{"formula": "Mo2MgN4", "sg": "R-3m", "xc": "DFT-r2SCAN", "formation enthalpy [eV/atom]": -0.79}
{"formula": "RuScFeO5", "sg": "P21/c", "xc": "r²SCAN+U", "formation enthalpy [eV/atom]": -2.19}
{"formula": "SnAlCuF7", "sg": "P1", "xc": "r²SCAN+rVV10", "formation enthalpy [eV/atom]": -2.84}
{"formula": "Li2Fe2Os2O9", "sg": "P-3c1", "xc": "DFT-r2SCAN", "formation enthalpy [eV/atom]": -1.55}